Ruddlesden–Popper (RP) compound Sr₄Sn₃O₁₀, unstressed, P21/c symmetry, parent RP axes ordered a ≤ b, single domain, 0 K, fixed strain by LDA (remark: the Ruddlesden-Popper cell can't hold tilts that may lower it) → lowest principal static permittivity 13.7, middle principal static permittivity 14.7, highest principal static permittivity 18.6
zinc-blende ZnS in F-43m, Al on Zn's site next to a vacancy of Zn, charge -1, atom: S with 3 Zn at 2.26 Å, 2.2 Å from the defect by HSE06 ΔSCF on r2SCAN geometries (remark: such values missed their lab check, which had only other elements) → core-level S 2p binding-energy shift (relative to the perfect crystal) -1.34 eV
a-InGaZnO (In:Ga:Zn = 4:1:1), In atom (bonded to 4 O; to 5 O without the defect; 3.33 Å from the defect) at interstitial H (charge -1; as a hydroxyl; nearest metals In at 2.5 Å, In at 2.7 Å, In at 2.8 Å, In at 3.2 Å and In at 3.3 Å) by r2SCAN (remark: such values missed their lab check, which had only other elements; a learned potential made the glass; metals trap two of the electrons, and in HSE06 such forms are almost never as stable as charge +1; includes a lasting rearrangement of the glass) → quadrupole coupling C_Q of ¹¹⁵In -256 MHz, field-gradient asymmetry η 0.50
β-phase Si₃N₄ (0001) surface with areal densities of 6.0 NH₂/nm² and 6.0 NH/nm², band of the Si-N stretch of NH2 bonded to Hf and Si (4 modes per cell) at the reacting site after the step N-HfCl3* + N2H4 → N-HfCl2(NHNH2)* + HCl (earlier: HfCl4 binds at N-H and loses Cl as HCl), 1.5 nm² surface cell by r2SCAN+rVV10 (remark: such values missed their lab check in r2SCAN+rVV10; the product may have lower forms) → harmonic wavenumber of the band's lowest mode 770 cm-1, harmonic wavenumber of the band's highest mode 839 cm-1, harmonic wavenumber (as seen by a field normal to the surface) 834 cm-1, harmonic wavenumber (as seen by a field parallel to the surface) 797 cm-1
beta-Ga₂O₃ in C2/m, complex formed by substitutional Li on the Ga site and a vacant O site (LiGa–VO), charge -1, spin 1/2, on the O site with 3 Ga at a mean 1.91 Å and the Ga site with 6 O at a mean 2.00 Å, about C1 symmetry, nucleus: O with 4 Ga at 1.90 to 2.06 Å, 1.9 Å from the atom with the most spin by HSE06 (remark: this charge is never the stable one) → principal ¹⁷O hyperfine value (smallest in size) -31.8 MHz, principal ¹⁷O hyperfine value (middle in size) -32.1 MHz, principal ¹⁷O hyperfine value (largest in size) -56.2 MHz, core-polarization part of the isotropic ¹⁷O hyperfine coupling 6.04 MHz
α-quartz SiO₂ in P3₂21, substitutional Tc on the Si site (TcSi), total magnetization (μB): 3 for q = -2, 4 for q = -3, metastable minimum for q = -2 by HISS (remark: an unsure charge correction; such values missed their lab check) → emission width at 0 K (hole capture at charge -3) 0.62 eV
Ir(Me-amd)(CO)2 adsorbed on Ir(111) precovered with 7.4 Si per nm², 1.61 nm² cell, Me-amd: N,N'-dimethylacetamidinate by RPBE//rev-vdW-DF2 (remark: the same calculation in rev-vdW-DF2 missed its lab check on clean surfaces; the surface itself rearranges) → adsorption energy (negative if bound) -1.36 eV
O vacancy near the interface of amorphous Al₂O₃ on cubic bixbyite In₂O₃(001), interface 2, 2.5 Å deep in bixbyite In₂O₃, In coordination 4 by TASK (remark: one site in one model; the same calculation in HSE06 missed its lab check) → effective correlation energy U (charge +1) 0.08 eV
interstitial Ag in a-C:H (36 at.% H), q = +1, midgap Fermi level, mean over the most stable site in each supercell by PBEsol on r2SCAN geometries (remark: not checked against measurements; the glass is a bond-switching model) → solution energy (against bulk Ag) 2.26 eV, solution energy (against a free Ag atom) -0.83 eV
clean (100) surface of germanium with p(2×2) ordering of buckled dimers, O atom (bonded to 2 Ge of the surface) of adsorbed atomic O, coverage 0.78 × 10¹⁴ cm⁻² by PBEsol ΔSCF on r2SCAN+rVV10 geometries (remark: a bond of the surface opens) → core-level O 1s binding energy (from the vacuum level of the adsorbate-free surface, calibrated to one measured line) 534.87 eV
gas-phase dissociation TaCl4(NMe2)⁺ → TaCl4 + NMe2⁺ (rearranged) by ωB97M-V//ωB97X-D3(BJ) (remark: not checked against measurements) → dissociation energy at 0 K 0.35 eV
Mo in Im3̄m, cleavage along a (100) plane doped with Te at Mo sites, 2.52 Te atoms/nm² (1 per 4 primitive surface cells), charge-neutral supercell, cleaved between atomic layers 1.58 Å apart by PBEsol on rescaled r2SCAN geometries (remark: the same calculation in r2SCAN missed its lab check; may be of another magnetic state) → change in the relaxed work of separation per Te atom (its segregation energy from the crystal to the new surface, negative if it embrittles) -3.45 eV, relative change in the relaxed work of separation (from the pure crystal's) -19.9 %
Cl elimination from adsorbed SiCl₄ to adsorbed SiCl₃ on Si-terminated ZrSi₂(021) (lattice axes c < a < b) by harmonic transition-state theory on r2SCAN+rVV10//rev-vdW-DF2 (remark: the same calculation in rev-vdW-DF2 missed its lab check on barriers; DFT didn't follow the whole path) → log10 of the forward rate constant in s⁻¹ (200 °C) 8.5, log10 of the forward rate constant in s⁻¹ (300 °C) 9.2, log10 of the forward rate constant in s⁻¹ (400 °C) 9.6, log10 of the backward rate constant in s⁻¹ (300 °C, per site at unit coverages) -6.1, log10 of the reaction probability per collision from the gas (300 °C) -3.6
gaseous PtI2, name: platinum diiodide by binary-encounter-Bethe (BEB) theory on G0W0 levels//ωB97X-D3(BJ) (remark: not checked against measurements) → electron-impact ionization rate coefficient (Maxwellian electrons, kT = 2 eV) 8.8e-16 m³/s, electron-impact ionization rate coefficient (Maxwellian electrons, kT = 3 eV) 6.4e-15 m³/s, electron-impact ionization rate coefficient (Maxwellian electrons, kT = 5 eV) 3.6e-14 m³/s, electron-impact ionization rate coefficient (Maxwellian electrons, kT = 10 eV) 1.6e-13 m³/s
a-InGaZnO (In:Ga:Zn = 2:3:1), O atom (bonded to 2 Ga and 2 Zn; to 2 Ga and 1 Zn without the defect; 2.26 Å from the defect) at an O vacancy with one H 3.0 Å away (charge -1; as H on metal; the missing O was bonded to 2 Ga and 1 Zn; the metals nearest to the vacant site are Zn at 1.8 Å, In at 2.0 Å, In at 2.5 Å, Ga at 3.3 Å and Ga at 3.5 Å) by r2SCAN (remark: such values missed their lab check; a learned potential made the glass; metals trap two of the electrons, and in HSE06 such forms are almost never as stable as charge +1; includes a lasting rearrangement of the glass) → quadrupole coupling C_Q of ¹⁷O -1.24 MHz, field-gradient asymmetry η 0.61
gaseous Ta(CH3N(CH3)NH)I4 by ωB97X-D3(BJ) → dipole moment 7.17 D
the gas-phase ligand exchange Nb((CH3)3CN)(N(CH3)2)3 + BCl3 → Nb((CH3)3CN)(N(CH3)2)2Cl + BCl2N(CH3)2 by transition-state theory with Eckart tunneling on PBE0-D3(BJ)//ωB97X-D3(BJ) (remark: not checked against measurements; in ωB97M-V at 300 °C it's limited by collisions, so only an upper bound; overstated, as the saddle lies below the reactants) → log10 of the rate constant in cm³ molecule⁻¹ s⁻¹ (100 °C, high-pressure limit) -9.6, log10 of the rate constant in cm³ molecule⁻¹ s⁻¹ (200 °C, high-pressure limit) -9.6, log10 of the rate constant in cm³ molecule⁻¹ s⁻¹ (300 °C, high-pressure limit) -9.5, log10 of the rate constant in cm³ molecule⁻¹ s⁻¹ (400 °C, high-pressure limit) -9.5
polar orthorhombic (Pca21) ZrO₂ with N on 3.12% of the anion sites and compensating vacancies on 1.56% of the O sites, (001) film, in-plane strain -2% (biaxial), Zr₃₂O₆₁N₂ cell, uniform P → −P path via the tetragonal structure by r2SCAN (remark: not checked against measurements) → switching barrier 34.5 meV per formula unit, energy of the reversed state relative to the start, with the dopants left in place 13.7 meV per formula unit, spontaneous polarization (half the charge switched along c) 54.0 μC/cm²
SiHF₂-SiH₃ + HF₂⁻ + NH₄⁺ (aqueous Si–Si cleavage, Si cluster model), with 3 extra water molecules treated explicitly, 1 mol L⁻¹ preassembled etchant, via an associative pathway by ωB97M-V/SMD//B3LYP-D4 (remark: this method missed its lab check) → Gibbs energy of the third intermediate relative to the separated reactants (with the bond broken and a new group on the center, 25 °C) 33.2 kJ/mol, Gibbs energy of the product complex relative to the separated reactants (25 °C) -144.6 kJ/mol
ion-pair production in the gas phase (e + ZrCl₃(OAc) → ZrCl₂(OAc)⁺ + Cl⁻ + e) by CCSD(T)//ωB97X-D3(BJ) (remark: not checked against measurements) → thermochemical threshold energy at 0 K 7.96 eV
NiGa in Pm3̄m, (110) cleavage, both surfaces Ni–Ga terminated, initial interplanar distance 2.03 Å at the cleavage plane by RPBE on rescaled r2SCAN geometries (remark: not checked against measurements) → relaxed work of separation (both faces together, in the 1×1 cell) 1.703 J/m², rigid work of separation (both faces together, unrelaxed) 1.959 J/m², peak traction (in rigid separation, estimated at r2SCAN's peak opening) 15.8 GPa
4H-SiC, complex formed by substitutional P on the Si site and substitutional Sc on the Si site (PSi–ScSi), 4H polytype, charge +1, spin 1/2, on the quasi-cubic site of Si and the quasi-cubic site of Si, about C1 symmetry, nucleus: Si with 4 C at 1.86 to 1.90 Å, 1.88 Å from the atom with the most spin by PBEsol on HSE06 geometries (remark: the isotropic part lacks core polarization) → isotropic ²⁹Si hyperfine coupling a 14.5 MHz, axial ²⁹Si hyperfine coupling b (A∥ = a + 2b) -0.41 MHz
lone germanium adatom on monolayer MoSe₂ by transition-state theory on rev-vdW-DF2 with r2SCAN+rVV10's prefactor (remark: the same calculation in r2SCAN+rVV10 missed its lab check on barriers; the program warned about an electronic state; assumes that the spin changes freely along the path; functionals disagree on its spin) → rate per path of hopping in the easiest direction (25 °C) 9.7e+08 s⁻¹, rate per path of hopping in the easiest direction (100 °C) 3.4e+09 s⁻¹, rate per path of hopping in the easiest direction (250 °C) 1.4e+10 s⁻¹
Zr diffusion in bulk hcp Ru by r2SCAN (remark: this method missed its lab check) → activation energy including any defect formation 4.75 eV
Ti₂AlN in P6₃/mmc, C at a vacancy trap on the Al sublattice, C coordinated by 3 Ti and 2 Al by r2SCAN (remark: rough, from a coarse k-mesh) → relaxation volume -2.6 Å³
pristine monoclinic ZrO₂(1̄11), reaction Zr(dmae)2* + Hdmae(g) → Zr(dmae)3* + H* (on O) (dmae = 2-dimethylaminoethoxide) at a top Zr atom (originally bonded to 6 O), 1.33 nm² supercell by r2SCAN+rVV10 (remark: not checked against measurements; a state may be metastable; crowded by its periodic images) → reaction energy of the ligand's uptake -1.29 eV
InP in F-43m, Mn on In's site at the P core of the perfect 60° dislocation, Burgers vector 1/2⟨110⟩, line along ⟨110⟩, glide plane (111), core structure: glide set, with a 5/7 ring and a single period, one defect per 16.7 Å of line by HSE06 on r2SCAN geometries (remark: the same calculation in r2SCAN missed its lab check in Si; the core shifts or is rebuilt, so it depends on the defects' spacing; includes the potential of a charged line, which depends on the cell) → binding energy to the dislocation (positive if they attract, Fermi level 63% of the way up the gap, charge +2 at the core and -1 in the bulk) 0.28 eV, binding energy to the dislocation (positive if they attract, charge -1) 0.13 eV
gaseous FeCpEt(CO)2⁻, doublet, anion of: dicarbonyl(cyclopentadienyl)(ethyl)iron by ωB97M-V//ωB97X-D3(BJ) → electronic energy of the quartet relative to the doublet 0.30 eV
a-InGaZnO (In:Ga:Zn = 2:1:3), O atom (bonded to 2 In and 2 Zn; 2.70 Å from the defect) at an O vacancy holding two H (charge 0; as two H on metals; the missing O was bonded to 4 In; nearest metals In at 2.2 Å, In at 2.3 Å, In at 2.4 Å, In at 2.8 Å and Zn at 3.0 Å) by LAK on r2SCAN geometries (remark: such values missed their lab check; a learned potential made the glass; the sign means little, as η is near 1) → quadrupole coupling C_Q of ¹⁷O -3.21 MHz
BAs (F-43m) at 6.25% Zn occupancy of the B site (2.3×10²¹ Zn atoms per cm³), periodically repeated neutral dopants, lattice constants fixed at the undoped r2SCAN values by r2SCAN (remark: not checked against measurements) → mean linear lattice strain if the cell were freed 1.060 %, linear lattice strain per dopant density 4.64 Å³, computed change in the band gap from the dopants' lattice strain alone 0.033 eV
Mg-substituted ZnS in the layered hexagonal phase, kept flat, with Mg at 25% cation-site occupancy, cell and ions relaxed to zero stress, single Zn₃₆Mg₁₂S₄₈ SQS cell by PBEsol (remark: not checked against measurements) → lattice constant a 4.032 Å, lattice constant c 5.552 Å
α-GaN, complex formed by substitutional B on the Ga site and substitutional Li on the Ga site (BGa–LiGa), charge state -2 by r2SCAN → Bader charge of N (one atom 1.0 Å from the defect's centre) -1.83 e, Bader charge of N (mean over 2 atoms 2.3 Å from the defect's centre) -1.71 e, Bader charge of N (mean over 2 atoms 2.6 Å from the defect's centre) -1.65 e, Bader charge of Ga (mean over 4 atoms 2.6 Å from the defect's centre) 1.60 e, Bader charge of N (one atom 3.1 Å from the defect's centre) -1.71 e, Bader charge of N (one atom 3.4 Å from the defect's centre) -1.65 e